First-principles data

ordered GaSb0.75As0.25 (P-43m); r²SCAN+rVV10 shifted to the HSE06 gap; absorption coefficient at 589 nm from direct transitions: 20 per μm; photovoltaic efficiency limit of a 0.5 μm film from direct optical transitions: 10.7 %
Na2CaPbO4 (sodium calcium lead oxide) (P2/m); r²SCAN shifted to the HSE06 gap; long-wavelength index of refraction: 1.95; high-frequency relative permittivity: 3.81; refractive index at 589 nm: 2.04; birefringence Δn at long wavelengths: 0.134; optical birefringence at 589 nm: 0.153; photon energy at which the direct absorption coefficient reaches 1 μm⁻¹: 2.73 eV